Simulation summary

Co2GeSi in P21, No. 4, +2.4% axial strain along [001] at fixed cross-section by PET-MAD-S 1.6+D3(BJ) (machine-learned potential) → energy relative to the unstrained cell 5.889 meV/atom, uniaxial stress, positive in tension 6.725 GPa